Calculations on monoclinic intermetallic La<sub>3</sub>Au<sub>2</sub>In<sub>4</sub> (C2/m) with r2SCAN yield a 5d orbital population per La atom (occupied states) of 2.1, a barycentre of the filled part of the La 5d band referenced to the Fermi energy of -2.45 eV, a 4f orbital population per La atom (occupied states) of 0.2, a barycentre of the filled part of the La 4f band referenced to the Fermi energy of -1.71 eV, a 5d orbital population per Au atom (occupied states) of 9.5 and a barycentre of the filled part of the Au 5d band referenced to the Fermi energy of -4.92 eV.
With r2SCAN+U, we obtain for monoclinic MnCr<sub>3</sub>(PO<sub>4</sub>)<sub>4</sub> (Pm) a m<sub>e</sub>* of 3.50 m_0.
Calculations on monoclinic ordered Cs<sub>0.5</sub>Rb<sub>0.5</sub>IO<sub>3</sub> (Pm) with r2SCAN yield a 5p orbital population per Cs atom (occupied states) of 6.0, an occupied Cs 5p band center relative to the valence band maximum of -6.25 eV, a 4p orbital population per Rb atom (occupied states) of 6.0, an occupied Rb 4p band center relative to the valence band maximum of -9.01 eV, a 5p orbital population per I atom (occupied states) of 2.3 and an occupied I 5p band center relative to the valence band maximum of -4.97 eV.
With r2SCAN, we obtain for tetragonal intermetallic Pd<sub>4</sub>Ag<sub>3</sub>Bi (I4/mmm) an imaginary part of the interband dielectric function at 3 eV of 8.7 and an imaginary part of the interband dielectric function at 5 eV of 6.3.
With r2SCAN, we obtain for Zr2VPdN (P4/mmm) a formation energy from the elements of -1.03 eV/atom.
Calculations on monoclinic La<sub>3</sub>B<sub>2</sub>N<sub>3</sub> (P2/m) with r2SCAN yield a mean La Bader volume of 19.9 Å^3, a mean B Bader volume of 9.6 Å^3 and a mean N Bader volume of 15.8 Å^3.
Calculations on orthorhombic Rb<sub>2</sub>Al<sub>2</sub>Si<sub>3</sub>O<sub>10</sub> (Fdd2) with r2SCAN yield a volume of 15.4 Å^3/atom.
With r2SCAN, we obtain for orthorhombic titanium zinc oxide Ti<sub>2</sub>ZnO (Cmcm) a principal component of the electric field gradient at the zinc site of 5.10 ×10²¹ V/m², a zinc electric field gradient (EFG) asymmetry parameter of 0.16, a Zn quadrupolar coupling constant C<sub>Q</sub> (absolute value) of 15.0 MHz, a max. NQR freq. (Zn) of 4.49 MHz, a principal component of the electric field gradient at the oxygen site of -1.50 ×10²¹ V/m² and an oxygen electric field gradient (EFG) asymmetry parameter of 0.55.
Calculations on LiTl2RhCl6 (P-3m1) with r2SCAN+rVV10 shifted to the HSE06 gap yield a RI (long-wavelength limit) of 2.06, an optical dielectric constant of 4.25, a refractive index n (λ = 589 nm) of 2.13, an optical anisotropy Δn in the long-wavelength limit of 0.027, a birefringence value (Δn) at λ = 589 nm of 0.028 and a reciprocal dispersive power of 20.
With r2SCAN+rVV10, we obtain for triclinic SrAg<sub>2</sub>SnSeS<sub>3</sub> (P1) a formation energy from the elements of -0.85 eV/atom.
With r2SCAN+U, we obtain for Cs5Fe3O6 (P212121) an energy above the hull (EAH) of 1 meV per atom and a density ρ of 4.76 g/cm^3.
With r2SCAN, we obtain for trigonal intermetallic ScPd<sub>2</sub>AgAl<sub>2</sub> (P-3m1) an electronic DOS at the Fermi energy of 0.41 per eV per atom.
Calculations on orthorhombic barium palladium hydride BaPdH<sub>4</sub> (Cmcm) with r2SCAN yield a principal component of the electric field gradient at the barium site of -4.67 ×10²¹ V/m², a barium electric field gradient (EFG) asymmetry parameter of 0.17, a Ba quadrupolar coupling constant C<sub>Q</sub> (absolute value) of 26.7 MHz, a max. NQR freq. (Ba) of 13.4 MHz, a principal component of the electric field gradient at the palladium site of 5.17 ×10²¹ V/m² and a palladium electric field gradient (EFG) asymmetry parameter of 0.70.
With r2SCAN shifted to the HSE06 gap, we obtain for triclinic TlPO<sub>4</sub>·H<sub>2</sub>O (P-1) a RI (long-wavelength limit) of 1.79, an optical dielectric constant of 3.20, a refractive index n (λ = 589 nm) of 1.82, an optical anisotropy Δn in the long-wavelength limit of 0.035, a birefringence value (Δn) at λ = 589 nm of 0.044 and a reciprocal dispersive power of 30.
With r2SCAN+rVV10, we obtain for monoclinic rubidium plutonium titanium selenide Rb<sub>3</sub>Pu<sub>2</sub>TiSe<sub>6</sub> (C2/m) a principal component of the electric field gradient at the titanium site of 6.54 ×10²¹ V/m², a titanium electric field gradient (EFG) asymmetry parameter of 0.25, a Ti quadrupolar coupling constant C<sub>Q</sub> (absolute value) of 39.0 MHz and a max. NQR freq. (Ti) of 8.31 MHz.
With r2SCAN+U+rVV10, we obtain for monoclinic Li<sub>4</sub>VBr<sub>6</sub>F (Cm) a theoretical band gap of 1.52 eV.
Calculations on orthorhombic ordered Pd<sub>2</sub>Sn<sub>0.5</sub>Si<sub>0.5</sub> (Pnma) with r2SCAN yield a principal component of the electric field gradient at the tin site of 11.7 ×10²¹ V/m², a tin electric field gradient (EFG) asymmetry parameter of 0.61, a principal component of the electric field gradient at the silicon site of 0.94 ×10²¹ V/m² and a silicon electric field gradient (EFG) asymmetry parameter of 0.17.
With r2SCAN, we obtain for rhombohedral SrZn<sub>3</sub>(CO<sub>3</sub>)<sub>4</sub> (R32) a 3d orbital population per Zn atom (occupied states) of 10, an occupied Zn 3d band center relative to the valence band maximum of -4.38 eV, a 2p orbital population per C atom (occupied states) of 1.4, an occupied C 2p band center relative to the valence band maximum of -6.56 eV, a 2p orbital population per O atom (occupied states) of 4.9 and an occupied O 2p band center relative to the valence band maximum of -3.72 eV.
Calculations on hexagonal intermetallic Y<sub>2</sub>PtAl<sub>3</sub> (P6<sub>3</sub>/mmc) with r2SCAN yield an imaginary part of the interband dielectric function at 3 eV of 13 and an imaginary part of the interband dielectric function at 5 eV of 9.1.
Calculations on HgGaAlSe4 (I-4) with r2SCAN+rVV10 yield a VB1–VB2 splitting of 0.00 eV.
Calculations on cubic intermetallic ScTiAl<sub>4</sub> (F-43m) with r2SCAN yield a L* of 82, a CIE a* of -2, a CIE b* of 6 and a colour coordinate C* (CIELAB) of 6.
With r2SCAN+rVV10, we obtain for trigonal C<sub>6</sub>H<sub>15</sub>N<sub>3</sub>OP<sub>2</sub> (P-3) a mean C Bader volume of 9.6 Å^3, a mean H Bader volume of 6.4 Å^3, a mean P Bader volume of 9.9 Å^3, a mean O Bader volume of 20.2 Å^3 and a mean N Bader volume of 11.9 Å^3.
With r2SCAN+rVV10, we obtain for trigonal silver cadmium scandium bromide AgCdScBr<sub>6</sub> (P-31c) an occupied Br 4p band center relative to the valence band maximum of -2.07 eV.
With r2SCAN+SOC, we obtain for SnSO4 (Pnma) a spin-orbit-induced spin splitting in the valence band of 0.00 meV, a valence-band spin-splitting strength α<sub>v</sub> of 0.00 eV Å, a conduction-band spin splitting of 0.00 meV and a spin-splitting coefficient α<sub>CB</sub> of 0.00 eV Å.